4H-SiC, complex formed by a B substitutional on Si and an O substitutional on C, 4H polytype, charge 0, spin 1/2, on the hexagonal site of C and the quasi-cubic site of Si, about Cs symmetry, nucleus: C with 4 Si at 1.88 to 1.90 Å, 4.4 Å from the atom with the most spin, mean of 2 alike / PBEsol on HSE06 geometries / ¹³C Fermi contact term a: 21.8 MHz / dipolar part of the ¹³C hyperfine interaction, (A∥ − A_iso)/2: 0.70 MHz / Voronoi atomic spin population ρ: 0.010 electrons